Computed values

According to MACE-MPA-0 (machine-learned potential), Cu4ReTe3Se (space group Cm) has a lowest q = 0 optical phonon frequency ν_opt (minus sign if imaginary) of 43.90 cm-1.